When an N atom (bonded to 1 C at 1.42 Å and 4 Ti at 2.16 to 2.22 Å; bonded to the added C; in the electrode's outer plane) at C on O's site (1.0 Å outside the electrode's outer plane) in a stack of TiN(001)/monoclinic HfO$_2$(010)/TiN(001) capacitor with excess oxygen (7.5 atoms/nm²) is calculated with DFT (r2SCAN) (remark: one small model of the interface; includes a wider rearrangement of the stack; atoms move off their sites), the ground-state net Bader charge on the nitrogen atom is -1.55 e.
When Hf on Si's site next to interstitial O in beta-Si3N4 in P63/m (charge 0) is calculated with DFT (r2SCAN), the QTAIM charge of a single N atom 1.5 Å away from the defect centre is -1.43 e, the N Bader charge (mean of 2 atoms, 2.2 Å from defect centre) is -2.13 e, the Si Bader charge (mean of 2 atoms, 2.8 Å from defect centre) is 3.08 e, the QTAIM charge of a single N atom 2.8 Å away from the defect centre is -2.29 e, the QTAIM charge of a single N atom 2.9 Å away from the defect centre is -2.14 e and the Si Bader charge (mean of 2 atoms, 3.0 Å from defect centre) is 3.08 e.
We ran DFT (r2SCAN) on the Zr$_\text{Al}$-Va$_\text{N}$ complex in aluminum nitride (AlN) (charge -2, atom: N with 3 Al at 1.85 to 1.88 Å and 1 Zr at 2.22 Å, 2.2 Å from the defect) (remark: the vacancy's electrons may be shared out unevenly) and found that its net Bader charge on N in the ground state is -2.30 e and its defect-induced change in the Bader charge on nitrogen is 0.10 e.
We ran DFT (r2SCAN) on an N atom (bonded to 2 Ti at 2.10 to 2.16 Å and 3 Zr at 2.16 to 2.26 Å; 2.4 Å from the defect's centre; 1.3 Å outside the electrode's outer plane that the polarization points towards) at a Ti vacancy (in the electrode's outer plane that the polarization points towards) in a stack of orthorhombic Hf0.5Zr0.5O2 between TiN(111) electrodes (remark: one small model of the interface; atoms move off their sites; the stack's own moments are left out) and found that its ground-state net Bader charge on the nitrogen atom is -1.83 e.
We ran r2SCAN on r2SCAN+rVV10 geometries on an N atom (in C6H20N4Ta; bonded to 2 C and Ta; one of 2 alike) of the adsorbed product of the step O-Ta(NMe2)4* + NH3 → O-Ta(NH2)(NMe2)3* + HNMe2 (earlier: Ta(NMe2)5 binds at O-H and loses NMe2 as HNMe2) on SiO$_2$(101) (α-cristobalite, single SiOH: 4.9 nm⁻²) (coverage 0.61 per nm²) (remark: the product may have lower forms) and found that its net Bader charge of the nitrogen atom in the ground state is -1.26 e, its final-state partial charge on N from Bader analysis, including the charge of the core hole is -1.19 e, its change in adsorbate Bader electron population from the ground state to the core-hole state (overestimates electron transfer) is 0.14 and its range of initial-state N 1s core-level shifts among like atoms (max − min) is 0.17 eV.
We ran DFT (r2SCAN) on Mg on In's site next to N on P's site in zinc-blende InP in F-43m (charge -1, atom: N with 1 Mg at 2.10 Å and 3 In at 2.23 Å, part of the defect) and found that its net Bader charge on N in the ground state is -1.45 e.
We ran r2SCAN on r2SCAN+rVV10 geometries on an N atom (bonded to 5 Cu of the surface) of adsorbed atomic N on Cu(100) (clean surface) (coverage 0.99 per nm²) and found that its net Bader charge of the nitrogen atom in the ground state is -1.13 e, its final-state partial charge on N from Bader analysis, including the charge of the core hole is -1.14 e and its change in adsorbate Bader electron population from the ground state to the core-hole state (overestimates electron transfer) is 1.01.
We ran r2SCAN on r2SCAN+rVV10 geometries on an N atom (bonded to 2 C, and to La of the surface) of intact adsorbed pyridine on hexagonal La$_2$O$_3$(0001) hydroxylated to 10.0 OH groups/nm² (coverage 0.83 per nm²) (remark: one of several forms of this termination; the surface is metastable, as it has a lower form) and found that its net Bader charge of the nitrogen atom in the ground state is -1.32 e.
When an added N atom (bonded to 1 Al at 1.93 Å, 2 Hf at 2.05 to 2.06 Å and 1 Ti at 2.23 Å; 1.7 Å into the monoclinic HfO2(001) from the electrode's outer plane) at N on O's site (1.7 Å into the monoclinic HfO2(001) from the electrode's outer plane) in a stack of monoclinic HfO$_2$(001) sandwiched between Ti$_3$AlC(001) electrodes is calculated with DFT (r2SCAN) (remark: one small model of the interface; atoms move off their sites; the stack's own moments are left out), the ground-state net Bader charge on the nitrogen atom is -2.01 e and the change in the atom's electron count on creating its core hole, for bands within about 1 eV of the Fermi level is -0.01.
We ran DFT (r2SCAN) on the As$_\text{N}$-Ge$_\text{Ga}$ complex in gallium nitride (GaN) (charge +1, atom: N with 1 Ge at 1.88 Å and 3 Ga at 1.96 to 2.00 Å, 1.9 Å from the defect) and found that its net Bader charge on N in the ground state is -1.60 e and its defect-induced change in the Bader charge on nitrogen is 0.01 e.
We ran DFT (r2SCAN) on the C$_\text{B}$-Mg$_\text{B}$ complex in h-boron nitride (at the measured lattice, charge 0) and found that its QTAIM charge of a single N atom 1.0 Å away from the defect centre is -1.78 e, its QTAIM charge of a single N atom 1.9 Å away from the defect centre is -2.19 e, its QTAIM charge of a single B atom 2.2 Å away from the defect centre is 2.21 e, its QTAIM charge of a single N atom 2.2 Å away from the defect centre is -1.80 e, its QTAIM charge of a single B atom 2.3 Å away from the defect centre is 2.20 e and its QTAIM charge of a single N atom 2.4 Å away from the defect centre is -2.20 e.
We ran r2SCAN on r2SCAN+rVV10 geometries on an N atom (in N2O; bonded to N, and to C of the surface) of reacted N2O (turned into CH3N2O (with CH3 from the slab, on Si)) on Si(111)–CH$_3$ (one Si–CH$_3$ bond on each surface Si) (coverage 0.87 per nm²) (remark: other products may be lower) and found that its net Bader charge of the nitrogen atom in the ground state is -0.40 e.